According to DFT-r2SCAN, TiSn₅O₁₂(010) surface (Pc, monoclinic) has an ionization energy of 7.84 eV. According to DFT-r2SCAN, CaLaCoN₂(210) surface (Pnma, orthorhombic) has an ionization energy of 3.09 eV. At the DFT-r2SCAN level, wolframite indium orthotantalate(010) surface (P2/c, monoclinic) shows an ionization energy of 7.30 eV. At the DFT-r2SCAN level, the (112) surface of ZnSiAs2 (P-4m2) shows an ionization energy of 5.16 eV. At the DFT-r2SCAN level, Rb₂Si₄O₉(001) surface (C2/m, monoclinic) shows an ionization energy of 5.11 eV. According to r²SCAN+U, tungstic oxide(10-10) surface (P6, hexagonal) has an ionization energy of 8.07 eV. According to DFT-r2SCAN, the (11-20) surface of Sr3BP3 (P63/m) has an ionization energy of 3.28 eV. According to DFT-r2SCAN, the (100) surface of Cd3Zn5Br16 (C2) has an ionization energy of 6.83 eV. At the DFT-r2SCAN level, the (100) surface of InN (Pbam) shows an ionization energy of 5.31 eV. According to DFT-r2SCAN, Ba₂ZnN₂(110) surface (I4/mmm, tetragonal) has an ionization energy of 2.67 eV. At the DFT-r2SCAN level, Sn₄S₅(101) surface (I4/m, tetragonal) shows an ionization energy of 4.90 eV. At the DFT-r2SCAN level, the (010) surface of Mg2HgZnSb4 (Pc) shows an ionization energy of 4.80 eV.